Calculated properties

When SnGe [R-3m] (-4.5% biaxial strain in the (11-20) plane) is calculated with PBEsol, the average volume per atom is 27 Å³ per atom.
We ran PBE on orthorhombic LuHfNbAl [Pmm2, #25] and found that its lattice constant a is 3.108 Å, its b is 4.976 Å, its cell parameter along the c axis is 5.424 Å, its density ρ is 9.370 g/cm3 and its average nearest-neighbour interatomic distance is 3.002 Å.
When monoclinic ordered MoSe0.75S1.25 [Cm, #8] is calculated with GFN1-xTB (tight binding) (remark: doubtful: it relaxed to a cell whose proportions differ from the given one's by over 8%), the direction-averaged hole mass m_h (harmonic mean) is 1.222 m_e.
When Pt2Mo-type VNi2 [Immm] (-1% uniaxial strain along [100]) is calculated with r²SCAN, the wavenumber of the lowest-lying optical phonon at the Brillouin zone centre (negative if imaginary) is 187.3 cm^-1.